Simulation summary

At the r²SCAN level, ordered NiSe0.5S0.5 (No. 35) (300 K) shows a cubic forces at classical thermal displacements percent of harmonic of 26, a four phonon percent of heat carrying phonons scattering of 7 and a tunnelling percent of conductivity of 4. At the r²SCAN level, Gd2CuO4 (No. 64) (600 K) shows a cubic forces at classical thermal displacements percent of harmonic of 22, a four phonon percent of heat carrying phonons scattering of 20 and a tunnelling percent of conductivity of 16. According to r²SCAN, Pr2Te4O11 (C2/c) (at 300 K) has a cubic forces at classical thermal displacements percent of harmonic of 16, a four phonon percent of heat carrying phonons scattering of 11 and a tunnelling percent of conductivity of 21. At the r2SCAN+rVV10 level, ThTe2I2 (No. 12) (600 K) shows a cubic forces at classical thermal displacements percent of harmonic of 29, a four phonon percent of heat carrying phonons scattering of 22 and a tunnelling percent of conductivity of 19.